Mo diffusion along the Σ11 [1-10] symmetric tilt boundary with a (113) boundary plane in fcc Rh
functional: RPBE
remark: the same calculation in r2SCAN missed its lab check
migration energy of the Mo–vacancy pair on Rh sites along [1-10]: 0.97 eV
migration energy of the Mo–vacancy pair on Rh sites along [33-2]: 1.85 eV

Mo diffusion along the coincidence interface of Rh(111) with Ti-terminated TiN(111), matched at 16:13 surface cells, rotated by 13.9°, TiN strained by -0.4% and -0.4%
functional: PBEsol
remark: the same calculation in r2SCAN missed its lab check; an idealized interface; metastable, as the host can rebuild around the defect
migration energy of the Mo–vacancy pair on Rh sites along [-101]: 2.34 eV
migration energy of the Mo–vacancy pair on Rh sites along [1-21]: 2.34 eV